With r²SCAN, we obtain for Cl6 K1 Na1 Sn2 in R3 a mean electron mass of 0.97 electron masses. With PBEsol, we obtain for Ge1 Mn2 S4 in I-42m a mean electron mass of 1.04 electron masses. Calculations on Al2 Be1 P4 Si1 in I-42m with PBEsol yield a mean electron mass of 0.35 electron masses. With r²SCAN, we obtain for As1 Cl3 F2 Fr2 O1 in Cm (remark: doubtful: two programs disagree under PBEsol) a mean electron mass of 0.86 electron masses. Calculations on Cs2 Pb1 Se4 Zn2 in C2/m with BLYP yield a mean electron mass of 0.41 electron masses. With r2SCAN+rVV10, we obtain for CsCdTlCl6 in P312 a mean electron mass of 1.13 electron masses. Calculations on As1 Au1 O5 Zr1 in C2/c with vdW-DF3-opt1 yield a mean electron mass of 0.72 electron masses. With PBEsol, we obtain for Ge9 Si5 in R3m a mean electron mass of 0.25 electron masses. Calculations on Ge1 O4 Pb2 in P1 with rVV10 yield a mean electron mass of 0.97 electron masses. Calculations on C1 Hf2 N4 in P-3m1 with r²SCAN yield a mean electron mass of 0.91 electron masses. With LDA, we obtain for Cd1 Li2 Se2 Sn1 Te2 in Fmm2 (remark: doubtful) a mean electron mass of 0.21 electron masses. Calculations on Hg2 Mg2 S3 Se1 in P3m1 with PBEsol+D3 yield a mean electron mass of 0.10 electron masses. Calculations on Al4 As4 Ga1 In1 P2 in Cm with HISS+SOC (remark: doubtful) yield a mean electron mass of 0.31 electron masses. Calculations on Ag2 Ge1 Hg1 S2 Se2 in Fmm2 with MVS yield a mean electron mass of 0.15 electron masses. Calculations on Ga1 I1 O6 Si1 in P312 with LDA yield a mean electron mass of 0.50 electron masses. With LDA, we obtain for Bi1 Ga1 O3 in Cm a mean electron mass of 0.37 electron masses.